Calculated properties

1. Ba2CuTe3 in P-6: PBE N(E) within ~0.2 eV of EF 0.958 states/eV per atom
2. Tl3TaSe4 in I-43m: GLLB-SC computed energy gap 3.92 eV
3. CoCdSb2S2 in Pm: r²SCAN (remark: doubtful: it includes the strain energy of another functional's geometry) enthalpy of formation -0.22 eV per atom
4. Co4Hf4Ge7 in I4/mmm, +1% biaxial strain in the (001) plane: PBE a-axis lattice constant 13.33 Å, c lattice constant 5.182 Å, mass density 10.51 g/cm3, mean NN distance 2.549 Å, shortest Ge–neighbor distance in the first coordination shell 2.446 Å, d_max from Ge to its first coordination shell 3.142 Å
5. GaSn11 in Cm, -2.4% biaxial strain in the (001) plane, other dimensions held: PBEsol (remark: doubtful) E_strain 12.32 meV atom⁻¹
6. L12 AuCu₃ in Pm3̄m, uniaxial ε_[001] = +3%, ε⊥ = 0: CHGNet 0.3.0 (machine-learned potential) E_strain 5.649 meV atom⁻¹, axial stress under uniaxial loading (tensile positive) 4.369 GPa
7. orthorhombic tungsten molybdenum nitride W₂MoN₃ in Amm2: r²SCAN a-axis lattice constant 2.878 Å, unit cell dimension b 2.862 Å, c lattice constant 14.88 Å, mass density 13.70 g/cm3, mean NN distance 2.179 Å, shortest Mo–neighbor distance in the first coordination shell 2.197 Å
8. tungsten molybdenum sulfide WMoS₄, 2D sheet, -1% equibiaxial in-plane strain: PBE mean NN distance 2.408 Å, vertical height h between the lowest and highest atoms 3.155 Å, shortest Mo–neighbor distance in the first coordination shell 2.408 Å, d_max from Mo to its first coordination shell 2.413 Å
9. KRbCd2O3 in R-3m, at 3 GPa: LDA mean atomic volume 20.9 Å^3/atom
10. monoclinic mercury nickel niobium oxide Hg₂NiNb₂O₈ in C2/c: PBE+U enthalpy of formation -1.95 eV per atom
11. CaCl2-type CaBr2 in Pnnm, +1.2% biaxial strain in the (100) plane: vdW-DF-cx lowest optical-branch frequency at the BZ center (negative for an imaginary mode) 47.29 1/cm
12. vanadium ditelluride, 2D sheet: HSE06 total magnetic moment per atom 0.48 μB per atom